Relaxed structures from a DFT study of Ta on Si's site at the perfect screw dislocation in SiC (F-43m)

They can include metastable forms and reference structures, such as a clean host or a free molecule. Learned potentials proposed many of the starting structures, and made any amorphous part.

The defect in the dipole's cell (C288Si287Ta, net moment 0.9 μB), relaxed in r2SCAN:
576
Lattice="16.3671 -15.1168 1.5399 15.8743 15.1168 -1.5401 0 0 12.3218" pbc="T T T"
Si 23.146 7.88 -0.737
C 10.641 7.189 -0.567
C 21.356 7.276 -0.581
Si 10.643 5.305 -0.516
Si 12.423 7.829 -0.463
Si 19.549 10.427 -0.457
C 14.234 4.706 -0.379
C 19.576 4.757 -0.428
Si 16.007 5.357 -0.372
C 16 7.242 -0.408
Si 17.777 7.892 -0.435
C 12.421 9.713 -0.438
C 17.77 9.778 -0.398
Si 14.195 10.363 -0.368
Si 14.259 2.821 -0.268
C 14.176 12.248 -0.261
Si 15.939 12.908 -0.228
Si 31.348 0.303 0.01
Si 23.061 0.382 0.002
C 15.883 14.794 -0.035
C 10.922 -0.392 0.051
Si 4.424 0.369 0.067
C 19.763 -2.82 0.316
Si 10.876 -2.279 0.299
C 4.375 2.25 0.297
Si 27.723 2.806 0.301
Si 21.533 -2.175 0.376
C 25.918 2.146 0.435
C 9.127 -2.988 0.526
Si 6.148 2.869 0.504
Si 9.093 -4.814 0.604
C 6.144 4.756 0.583
C 23.4 -5.344 0.668
Si 24.041 5.379 0.737
C 7.282 -5.358 0.846
Si 7.938 5.34 0.816
C 7.943 7.23 0.772
C 24.055 7.252 0.757
Si 25.187 -4.743 0.907
C 22.247 4.788 0.945
Si 9.737 7.829 0.927
C 25.164 -2.813 0.981
Si 20.459 7.91 0.997
C 20.459 9.799 1.039
Si 5.421 -2.135 1.145
C 8.27 -0.461 1.123
C 9.805 2.145 1.076
Si 22.193 2.927 1.058
C 11.552 4.684 1.069
Si 13.331 5.326 1.135
Si 18.679 5.384 1.122
C 13.323 7.212 1.095
C 18.678 7.27 1.09
Si 15.1 7.86 1.132
Si 11.519 10.344 1.084
C 3.65 -2.8 1.202
Si 26.957 -2.253 1.196
C 20.453 2.247 1.244
Si 11.575 2.796 1.18
C 16.906 4.735 1.179
C 15.092 9.745 1.164
Si 16.866 10.396 1.168
C 15.16 2.192 1.311
Si 16.922 2.848 1.29
C 16.84 12.282 1.278
C 26.846 -0.36 1.427
C 18.739 -0.299 1.543
Si 1.756 0.338 1.545
Si 9.947 0.267 1.464
Si 15.221 0.306 1.515
Si 28.661 0.283 1.526
Si 20.469 0.351 1.466
C 13.471 -0.351 1.56
C 5.319 -0.255 1.575
C 15.416 -12.924 1.742
Si 17.183 -12.268 1.768
C 17.079 -2.837 1.771
Si 13.518 -2.236 1.751
Si 18.842 -2.182 1.789
C 28.604 2.166 1.793
Si 3.478 2.875 1.839
C 17.157 -10.38 1.878
Si 13.589 -9.786 1.916
Si 18.933 -9.734 1.941
Si 15.35 -7.256 1.92
C 15.336 -5.371 1.885
Si 17.11 -4.722 1.884
C 11.754 -2.888 1.855
C 11.801 -10.43 1.982
C 13.57 -7.902 1.955
C 18.926 -7.847 1.968
C 20.705 -5.319 2.018
Si 11.765 -4.77 1.96
Si 8.181 -2.247 2.012
Si 9.984 -7.278 2.127
Si 20.709 -7.209 2.066
C 9.984 -5.403 2.125
Si 22.496 -4.698 2.148
C 22.502 -2.795 2.053
Si 6.998 0.446 2.106
C 7.054 2.31 2.096
Si 24.94 2.842 2.131
C 24.972 4.716 2.184
Si 23.147 7.895 2.349
Si 6.375 -4.691 2.45
C 8.858 4.698 2.43
C 26.105 -5.406 2.464
C 6.385 -2.791 2.541
Si 23.104 0.444 2.504
C 23.155 2.311 2.521
Si 8.86 2.806 2.495
Si 21.35 5.404 2.525
C 10.637 7.207 2.513
C 21.358 7.283 2.506
Si 24.299 -2.251 2.575
Si 10.645 5.317 2.563
Si 12.421 7.836 2.615
Si 17.776 7.89 2.646
C 12.414 9.723 2.638
Si 19.547 10.421 2.624
C 27.876 -2.884 2.722
C 14.23 4.702 2.702
C 19.575 4.762 2.657
Si 16.005 5.354 2.71
C 15.999 7.24 2.673
C 17.769 9.775 2.683
Si 14.191 10.368 2.71
Si 2.73 -2.177 2.805
Si 29.644 -2.236 2.83
C 12.479 2.16 2.785
Si 14.252 2.814 2.814
Si 19.573 2.877 2.775
C 14.168 12.255 2.816
C 17.817 2.224 2.855
Si 15.934 12.91 2.853
C 21.43 -0.259 3.026
C 29.596 -0.349 3.016
Si 12.532 0.279 3.049
C 15.872 14.796 3.046
C 10.73 -0.375 3.136
C 2.633 -0.294 3.053
C 16.121 -0.323 3.084
Si 17.864 0.337 3.051
Si 26.065 0.272 3.109
Si 31.351 0.306 3.069
Si 4.367 0.36 3.139
C 18.08 -12.892 3.287
Si 14.511 -12.298 3.313
C 14.418 -2.866 3.307
Si 16.179 -2.209 3.277
C 14.482 -10.411 3.431
Si 16.26 -9.761 3.427
Si 14.439 -4.75 3.417
C 19.768 -2.801 3.394
Si 10.834 -2.25 3.379
C 4.375 2.251 3.377
Si 27.7 2.801 3.4
C 19.83 -10.357 3.488
C 16.247 -7.874 3.462
Si 12.671 -7.281 3.514
Si 18.027 -7.227 3.492
C 12.666 -5.399 3.486
C 18.016 -5.339 3.451
Si 19.796 -4.694 3.513
Si 21.539 -2.143 3.453
C 24.391 -0.459 3.464
C 25.922 2.151 3.502
Si 10.894 -9.797 3.574
Si 21.609 -9.726 3.629
C 10.889 -7.921 3.619
C 21.608 -7.845 3.638
C 9.045 -2.817 3.603
Si 6.138 2.924 3.594
C 23.405 -5.363 3.749
Si 9.063 -4.738 3.683
C 6.139 4.784 3.671
Si 23.4 -7.247 3.797
Si 24.051 5.355 3.796
C 24.059 7.238 3.827
C 7.276 -5.336 3.931
Si 7.942 5.346 3.899
C 7.944 7.233 3.855
Si 25.216 -4.819 3.985
C 22.259 4.761 4.026
Si 9.737 7.829 4.026
C 25.248 -2.989 4.058
Si 22.255 2.877 4.116
C 11.545 4.675 4.148
Si 20.455 7.91 4.079
C 20.452 9.793 4.123
Si 5.422 -2.156 4.224
C 9.785 2.118 4.178
Si 13.327 5.323 4.215
Si 18.678 5.385 4.204
C 13.32 7.211 4.172
C 18.675 7.269 4.172
Si 15.099 7.86 4.211
C 15.091 9.747 4.242
Si 11.52 10.335 4.175
Si 16.867 10.398 4.247
C 3.65 -2.81 4.281
Si 27.001 -2.283 4.278
C 20.489 2.25 4.311
Si 11.564 2.781 4.268
C 16.905 4.736 4.261
C 15.16 2.193 4.39
Si 16.923 2.849 4.372
C 16.842 12.286 4.356
C 27.048 -0.392 4.514
Si 20.536 0.367 4.535
C 13.469 -0.355 4.609
C 5.26 -0.29 4.632
C 18.777 -0.287 4.619
Si 1.754 0.338 4.634
Si 15.218 0.305 4.578
Si 28.745 0.276 4.609
Si 6.98 0.418 4.622
Si 9.9 0.242 4.722
C 15.414 -12.923 4.816
Si 17.182 -12.268 4.845
Si 13.513 -2.24 4.819
C 11.749 -2.895 4.912
C 17.085 -2.831 4.854
Si 18.851 -2.172 4.87
C 28.626 2.162 4.869
Si 3.478 2.875 4.921
C 17.157 -10.381 4.957
Si 13.582 -9.788 4.998
Si 18.933 -9.736 5.02
C 13.569 -7.902 5.038
C 18.925 -7.85 5.048
Si 15.349 -7.255 5.002
C 15.337 -5.369 4.967
Si 11.762 -4.776 5.029
Si 17.113 -4.719 4.966
C 11.799 -10.43 5.065
Si 20.707 -7.216 5.144
C 20.7 -5.329 5.096
C 22.487 -2.822 5.111
C 24.387 -0.468 5.141
Si 9.982 -7.284 5.189
C 9.981 -5.406 5.174
Si 22.487 -4.712 5.219
C 7.043 2.241 5.155
Si 24.958 2.805 5.17
Si 8.173 -2.299 5.27
C 24.97 4.697 5.255
Si 23.149 7.877 5.425
Si 6.364 -4.704 5.54
Si 24.296 -2.303 5.478
C 8.849 4.691 5.509
C 26.105 -5.408 5.575
C 6.365 -2.818 5.646
C 8.263 -0.47 5.609
C 23.166 2.247 5.618
Si 8.839 2.798 5.574
Si 10.642 5.306 5.644
Si 21.355 5.4 5.591
C 10.641 7.189 5.594
C 21.358 7.277 5.582
C 19.58 4.76 5.735
Si 12.423 7.829 5.696
Si 17.776 7.893 5.727
C 12.421 9.712 5.721
Si 19.548 10.428 5.705
C 27.878 -2.901 5.822
Si 19.594 2.877 5.845
C 14.233 4.708 5.782
Si 16.007 5.358 5.79
C 15.999 7.244 5.753
C 17.769 9.78 5.764
Si 14.194 10.363 5.792
Si 2.735 -2.171 5.885
Si 29.642 -2.244 5.921
C 12.496 2.164 5.866
C 17.828 2.225 5.932
Si 14.258 2.822 5.893
C 14.176 12.248 5.898
Si 15.939 12.908 5.933
Si 26.034 0.231 6.002
C 29.602 -0.358 6.125
C 2.662 -0.287 6.138
C 21.381 -0.291 6.127
Si 12.615 0.279 6.127
Si 17.867 0.338 6.12
Si 23.1 0.418 6.132
C 15.884 14.795 6.124
C 10.921 -0.392 6.212
C 16.112 -0.32 6.16
Si 31.352 0.304 6.165
Si 4.424 0.369 6.227
C 18.08 -12.891 6.365
Si 14.517 -12.296 6.392
C 14.41 -2.861 6.386
Si 16.175 -2.206 6.355
C 14.485 -10.41 6.51
Si 16.26 -9.76 6.507
C 16.248 -7.874 6.542
C 18.016 -5.341 6.532
Si 14.435 -4.748 6.497
C 19.771 -2.81 6.476
Si 10.876 -2.28 6.46
Si 21.545 -2.161 6.532
C 25.923 2.109 6.538
C 4.376 2.25 6.457
Si 27.707 2.78 6.464
C 19.83 -10.356 6.57
Si 12.667 -7.279 6.595
Si 18.027 -7.228 6.571
C 12.658 -5.394 6.567
Si 19.796 -4.699 6.593
Si 10.889 -9.8 6.651
Si 21.609 -9.719 6.719
C 10.881 -7.911 6.7
C 21.609 -7.837 6.723
C 9.127 -2.989 6.688
Si 6.148 2.869 6.664
C 6.144 4.755 6.744
C 23.401 -5.346 6.829
Si 9.093 -4.815 6.767
Si 23.403 -7.239 6.88
Si 24.066 5.349 6.866
C 7.943 7.229 6.933
C 24.065 7.233 6.909
C 7.283 -5.359 7.009
Si 7.938 5.34 6.977
Si 25.188 -4.748 7.068
C 25.17 -2.824 7.143
C 22.263 4.786 7.101
Si 9.737 7.827 7.089
C 9.804 2.145 7.237
Si 22.267 2.929 7.185
C 11.551 4.684 7.23
Si 20.46 7.91 7.156
C 20.459 9.799 7.2
Si 11.521 10.336 7.246
Si 5.42 -2.134 7.307
C 8.269 -0.46 7.284
Si 11.574 2.796 7.341
C 16.907 4.737 7.34
Si 13.329 5.327 7.296
Si 18.68 5.385 7.28
C 13.322 7.213 7.256
C 18.678 7.271 7.251
Si 15.099 7.86 7.293
C 15.09 9.746 7.326
Si 16.865 10.397 7.329
C 3.649 -2.799 7.364
Si 26.967 -2.271 7.351
C 20.503 2.251 7.394
Si 16.925 2.85 7.448
C 16.838 12.283 7.44
C 15.161 2.193 7.471
C 26.876 -0.403 7.574
Si 9.946 0.267 7.625
Si 20.487 0.357 7.622
C 13.471 -0.351 7.721
C 5.318 -0.254 7.737
C 18.752 -0.292 7.703
Si 1.756 0.338 7.705
Si 15.222 0.307 7.675
Si 28.678 0.271 7.679
C 15.425 -12.923 7.893
Si 17.187 -12.267 7.924
C 17.083 -2.834 7.932
Si 13.518 -2.236 7.911
Si 18.848 -2.177 7.949
C 28.642 2.157 7.933
C 17.159 -10.38 8.037
C 15.336 -5.371 8.045
Si 17.112 -4.72 8.045
C 11.754 -2.889 8.016
Si 3.478 2.876 8
C 11.797 -10.444 8.14
Si 13.581 -9.794 8.075
Si 18.934 -9.733 8.101
C 13.568 -7.906 8.116
C 18.927 -7.846 8.128
Si 15.348 -7.257 8.081
Si 11.765 -4.772 8.121
Si 20.71 -7.208 8.226
C 20.706 -5.318 8.179
C 22.506 -2.794 8.213
Si 8.18 -2.248 8.173
Si 25.019 2.786 8.204
Si 9.986 -7.284 8.286
C 9.985 -5.407 8.286
Si 22.498 -4.698 8.307
Si 6.997 0.446 8.268
C 7.053 2.31 8.258
C 24.99 4.684 8.333
Si 23.151 7.887 8.498
C 26.106 -5.409 8.626
Si 6.375 -4.692 8.61
Si 23.12 0.434 8.644
C 8.858 4.698 8.591
C 6.384 -2.791 8.703
Si 24.304 -2.259 8.731
C 23.206 2.302 8.702
Si 8.859 2.805 8.657
Si 10.645 5.316 8.725
Si 21.355 5.4 8.674
C 10.636 7.206 8.676
C 21.361 7.279 8.664
C 19.58 4.76 8.814
C 15.998 7.24 8.833
Si 12.421 7.835 8.778
Si 17.775 7.89 8.806
C 12.414 9.72 8.804
C 17.769 9.775 8.844
Si 19.547 10.421 8.784
C 27.881 -2.899 8.884
C 12.479 2.16 8.945
Si 19.582 2.877 8.918
C 14.23 4.702 8.863
Si 16.005 5.355 8.869
Si 14.19 10.367 8.874
Si 2.729 -2.176 8.967
Si 29.645 -2.243 8.992
C 17.823 2.225 9.008
Si 14.252 2.815 8.974
C 14.166 12.253 8.981
Si 15.933 12.909 9.016
C 29.601 -0.355 9.179
C 2.631 -0.293 9.215
C 16.124 -0.322 9.243
C 21.442 -0.257 9.188
Si 26.108 0.209 9.216
Si 12.532 0.279 9.209
Si 17.868 0.337 9.208
Si 31.354 0.305 9.231
C 15.87 14.796 9.211
C 10.73 -0.376 9.297
Si 4.366 0.36 9.301
C 18.08 -12.891 9.446
Si 16.181 -2.208 9.437
Si 14.528 -12.301 9.463
C 14.419 -2.866 9.467
Si 10.833 -2.251 9.539
C 26.045 2.059 9.53
C 4.373 2.251 9.539
Si 27.759 2.783 9.525
C 14.485 -10.412 9.589
C 19.83 -10.357 9.649
Si 16.261 -9.76 9.587
C 16.248 -7.873 9.622
C 12.666 -5.4 9.647
C 18.017 -5.338 9.612
Si 14.439 -4.751 9.578
C 19.771 -2.8 9.555
Si 21.543 -2.142 9.612
C 24.407 -0.463 9.609
Si 10.903 -9.806 9.728
Si 12.673 -7.283 9.675
Si 18.027 -7.226 9.652
Si 19.797 -4.693 9.674
Si 21.609 -9.726 9.789
C 10.892 -7.925 9.78
C 21.608 -7.845 9.799
Si 9.064 -4.739 9.842
C 9.045 -2.818 9.763
Si 6.137 2.924 9.755
C 6.139 4.784 9.832
C 23.405 -5.363 9.91
Si 24.055 5.359 9.934
Si 23.4 -7.248 9.958
C 7.943 7.233 10.016
C 24.062 7.239 9.982
C 7.278 -5.342 10.088
Si 25.216 -4.822 10.147
Si 7.941 5.346 10.06
C 25.248 -2.991 10.222
C 22.261 4.758 10.186
Si 9.737 7.829 10.188
Si 20.455 7.908 10.236
C 9.785 2.118 10.339
Si 22.218 2.876 10.262
C 11.545 4.675 10.31
C 13.32 7.21 10.335
C 18.676 7.268 10.331
C 20.452 9.791 10.282
Si 11.519 10.334 10.341
C 3.649 -2.81 10.442
Si 27.007 -2.303 10.44
Si 5.422 -2.156 10.385
Si 11.564 2.781 10.428
C 16.905 4.735 10.419
Si 13.327 5.322 10.376
Si 18.678 5.383 10.361
Si 15.099 7.859 10.372
C 15.092 9.746 10.404
Si 16.867 10.398 10.408
C 15.16 2.192 10.548
C 20.469 2.242 10.466
Si 16.922 2.849 10.526
C 16.842 12.285 10.518
C 27.055 -0.418 10.671
Si 15.217 0.305 10.737
Si 20.533 0.357 10.694
C 13.469 -0.354 10.769
C 5.26 -0.29 10.793
C 18.774 -0.289 10.778
Si 1.752 0.338 10.798
Si 28.75 0.267 10.771
Si 6.979 0.418 10.783
Si 9.9 0.241 10.883
C 15.419 -12.924 10.976
Si 17.185 -12.269 11.006
C 17.085 -2.832 11.015
Si 13.513 -2.239 10.979
Si 18.85 -2.175 11.031
C 28.632 2.158 11.033
C 17.158 -10.381 11.118
C 15.338 -5.369 11.128
Si 17.113 -4.72 11.127
C 11.75 -2.894 11.072
Si 3.477 2.875 11.084
C 11.806 -10.44 11.224
Si 13.588 -9.788 11.157
Si 18.934 -9.736 11.181
C 13.572 -7.902 11.199
C 18.925 -7.85 11.208
Si 15.351 -7.255 11.163
Si 11.763 -4.775 11.189
Ta 24.89 2.751 11.2
Si 9.987 -7.282 11.345
Si 20.708 -7.216 11.305
C 9.981 -5.406 11.334
C 20.7 -5.328 11.257
C 22.486 -2.82 11.273
C 24.373 -0.449 11.287
C 7.043 2.241 11.316
Si 22.488 -4.712 11.38
Si 8.173 -2.3 11.43
C 24.979 4.779 11.452
Si 24.293 -2.301 11.637
C 26.104 -5.408 11.738
Si 6.365 -4.706 11.697
Si 8.839 2.798 11.735
C 8.85 4.691 11.67
C 6.366 -2.82 11.804
C 8.263 -0.47 11.77
C 23.013 2.205 11.847
Si 21.348 5.402 11.755
C 27.875 -2.901 11.993
Si 2.735 -2.171 12.046
C 12.497 2.163 12.026
Si 19.574 2.874 12.008
Si 29.64 -2.245 12.087
Si 26.034 0.198 12.135
C 17.816 2.222 12.089
C 29.595 -0.357 12.295
C 2.662 -0.287 12.299
C 16.108 -0.322 12.32
C 21.355 -0.315 12.293
Si 12.615 0.279 12.287
Si 17.862 0.335 12.279
C 18.078 -12.891 12.529
C 14.409 -2.861 12.547
Si 16.174 -2.207 12.516
Si 14.524 -12.297 12.555
C 14.487 -10.41 12.672
C 19.83 -10.356 12.731
Si 16.262 -9.76 12.668
C 16.248 -7.875 12.703
Si 18.026 -7.229 12.732
C 12.66 -5.389 12.727
C 18.014 -5.344 12.693
Si 14.436 -4.746 12.658
Si 10.917 -9.778 12.812
Si 12.674 -7.271 12.755
Si 19.792 -4.704 12.755
Si 21.608 -9.719 12.88
C 10.89 -7.898 12.86
C 21.609 -7.837 12.884
Si 23.403 -7.238 13.041
